Computed values

Compound & Symmetry & Theory & Result \\
\hline
Ti3Ag & Pm-3n & HSE & enthalpy of formation 0.1 eV/atom \\
Pd2AuSn & Fm-3m & GGA-PBEsol & density of states within about 0.2 eV of the Fermi energy 0.394 states/eV per atom; mean carrier speed at the Fermi energy 9.302 10⁵ m/s; C11 165.5 GPa; C12 166.2 GPa; C44 62.72 GPa \\